{"compound": "orthorhombic RuPdGaAl", "space_group": "Pmmm, no. 47", "system": "zinc-for-gallium substitution, 1-in-8 replacement", "method": "r²SCAN+SOC", "mean density of states in a window of roughly ±0.4 eV centred on E_F [states/eV per atom]": 0.245}
{"compound": "tetragonal Hf₅CuZn₄", "space_group": "P4/mmm, no. 123", "system": "neutral hafnium-site vacancy (site 1 of 3), 40-site supercell", "method": "BEEF-vdW", "mean density of states in a window of roughly ±0.4 eV centred on E_F [states/eV per atom]": 0.823}
{"compound": "CrCoPt2", "space_group": "P4/mmm", "method": "DFT (PBEsol)", "remark": "doubtful", "mean density of states in a window of roughly ±0.4 eV centred on E_F [states/eV per atom]": 1.069, "degree of spin polarisation around E_F [%]": 77.41, "Voigt–Reuss–Hill shear modulus [GPa]": 144.5, "Hill-averaged Young's modulus [GPa]": 361.2, "C11 [GPa]": 383.2, "C12 [GPa]": 167.5}
{"compound": "triclinic Na₂TiNi₂S₄", "space_group": "P1̄, no. 2", "method": "DFT (r2SCAN)", "mean density of states in a window of roughly ±0.4 eV centred on E_F [states/eV per atom]": 0.603}
{"compound": "monoclinic Au₂Ga₅", "space_group": "C2/c, no. 15", "method": "DFT (r2SCAN)", "mean density of states in a window of roughly ±0.4 eV centred on E_F [states/eV per atom]": 0.254}
{"compound": "tetragonal Sr₂RuPt₃Ge₄", "space_group": "P4̄m2, no. 115", "system": "neutral platinum self-interstitial, 30-site supercell", "method": "DFT (r2SCAN)", "mean density of states in a window of roughly ±0.4 eV centred on E_F [states/eV per atom]": 0.367}
{"compound": "trigonal Ti₆In₂N", "space_group": "P3̄m1, no. 164", "method": "hybrid DFT (HSE06)", "mean density of states in a window of roughly ±0.4 eV centred on E_F [states/eV per atom]": 0.737}
{"compound": "Ta2MoN3", "space_group": "P-6m2", "system": "neutral N vacancy (next to 6 Ta), 24-atom cell", "method": "revTPSS", "mean density of states in a window of roughly ±0.4 eV centred on E_F [states/eV per atom]": 0.375}
{"compound": "orthorhombic Ti₁₂InSn₃", "space_group": "Pmmm, no. 47", "system": "neutral titanium-site vacancy (site 4 of 5), 32-site supercell", "method": "DFT (r2SCAN)", "mean density of states in a window of roughly ±0.4 eV centred on E_F [states/eV per atom]": 1.381}
{"compound": "Ni2In-type Zr₂Al", "method": "DFT (PBEsol)", "mean density of states in a window of roughly ±0.4 eV centred on E_F [states/eV per atom]": 0.953, "Voigt–Reuss–Hill shear modulus [GPa]": 57.30, "Hill-averaged Young's modulus [GPa]": 146.5, "C11 [GPa]": 187.9, "C12 [GPa]": 93.07, "C13 [GPa]": 56.81}
{"compound": "rhombohedral ordered Sn₀.₅Ge₀.₁₂₅Si₀.₃₇₅", "space_group": "R3m, no. 160", "system": "indium-for-tin substitution (site 1 of 4), 1-in-16 replacement", "method": "DFT (PBEsol)", "mean density of states in a window of roughly ±0.4 eV centred on E_F [states/eV per atom]": 0.222}
{"compound": "triclinic Nb₇B₆S", "space_group": "P1̄, no. 2", "system": "two widely spaced dopants", "method": "DFT (PBEsol)", "mean density of states in a window of roughly ±0.4 eV centred on E_F [states/eV per atom]": 0.376}
{"compound": "orthorhombic ZrPd₂Cu", "space_group": "Pmmn, no. 59", "system": "tantalum-for-zirconium substitution, 1-in-8 replacement", "method": "HISS", "mean density of states in a window of roughly ±0.4 eV centred on E_F [states/eV per atom]": 0.311}
{"compound": "orthorhombic ZrTaNb₆", "space_group": "Amm2, no. 38", "method": "r²SCAN+SOC", "mean density of states in a window of roughly ±0.4 eV centred on E_F [states/eV per atom]": 1.379}
{"compound": "rhombohedral MgLaPt₄Al₂", "space_group": "R3̄m, no. 166", "method": "hybrid DFT (HSE06)", "mean density of states in a window of roughly ±0.4 eV centred on E_F [states/eV per atom]": 0.323}
{"compound": "hexagonal Ta₄InC₂As", "space_group": "P6̄m2, no. 187", "system": "silicon-for-arsenic substitution, 1-in-4 replacement", "method": "DFT (r2SCAN)", "mean density of states in a window of roughly ±0.4 eV centred on E_F [states/eV per atom]": 0.369}